Within HSE06 hybrid DFT, palmierite-type V₂Ba₃O₈ is found to have a net spin moment of 0.00 μB/atom.
SnGeO₄ [P2/c, No. 13] was studied in HSE06 hybrid DFT, where its net spin moment equals 0.00 μB/atom.
BaC₄O₄ [I4/mcm, No. 140] was studied in HSE06 hybrid DFT, where its net spin moment equals 0.00 μB/atom.
Within HSE06 hybrid DFT, Ti₂ZrCaO₇ [P-1, No. 2] is found to have a net spin moment of 0.00 μB/atom.
Within r2SCAN meta-GGA, SnAlAgS₄ [P4₃22, No. 95] is found to have a net spin moment of 0.00 μB/atom.
MgAg₂GeTe₄ [I-42m, No. 121] was studied in r2SCAN+rVV10, where its net spin moment equals 0.00 μB/atom.
Within r2SCAN+rVV10, MoMgTeO₆ [P2₁2₁2, No. 18] is found to have a net spin moment of 0.00 μB/atom.
Within r2SCAN+rVV10, BiSr₄AsO [I4mm, No. 107] is found to have a net spin moment of 0.00 μB/atom.
Within r2SCAN meta-GGA, Ta₁₂PdBi₃O₃₆ [P1, No. 1] (remark: the magnetic order is undecided) is found to have a net spin moment of 0.06 μB/atom.
VIn₈Bi₈Sr₇Ba₈O₄₈ [P1, No. 1] was studied in DFT (PBEsol) (remark: the magnetic order is undecided), where its net spin moment equals 0.01 μB/atom.
Within r2SCAN meta-GGA, BeAl2SiN4 [Pmn21] is found to have a net spin moment of 0.00 μB/atom.
Within r2SCAN+U, cubic FeCsO₂ is found to have a net spin moment of 0.00 μB/atom.
Sn₈Al₁₅NiO₃₂ [P1, No. 1] was studied in r2SCAN meta-GGA (remark: the magnetic order is undecided), where its net spin moment equals 0.05 μB/atom.
Ag5Ga [P-62m] was studied in r2SCAN+rVV10, where its net spin moment equals 0.00 μB/atom.
Within r2SCAN meta-GGA, GaAg₅Pd₆ [Immm, No. 71] is found to have a net spin moment of 0.00 μB/atom.
Al₂₄Ga₇AsN₃₂ [Cm, No. 8] was studied in r2SCANh, where its net spin moment equals 0.00 μB/atom.
Al₅CuS₈ [F-43m, No. 216] was studied in r2SCAN meta-GGA, where its net spin moment equals 0.00 μB/atom.
Within r2SCAN+rVV10, CeSbS [P4/nmm, No. 129] (remark: the magnetic order is undecided) is found to have a net spin moment of 0.00 μB/atom.
Within r2SCAN+rVV10, CuDyBaTe₃ [Cmcm, No. 63] (remark: 4f moments left out) is found to have a net spin moment of 0.00 μB/atom.
Within r2SCAN+rVV10, ZnNiBa₂ [R3m, No. 160] is found to have a net spin moment of 0.00 μB/atom.
Within HSE06 hybrid DFT, CuGeAsTe [R3m] is found to have a net spin moment of 0.00 μB/atom.
Within r2SCAN meta-GGA, TlLaLi [P-6m2, No. 187] is found to have a net spin moment of 0.08 μB/atom.
Within r2SCAN meta-GGA, GaY₃S₆ [Cmc2₁, No. 36] is found to have a net spin moment of 0.00 μB/atom.
Er2(SeO3)3 [P-1] was studied in r2SCAN meta-GGA (remark: 4f moments left out), where its net spin moment equals 0.00 μB/atom.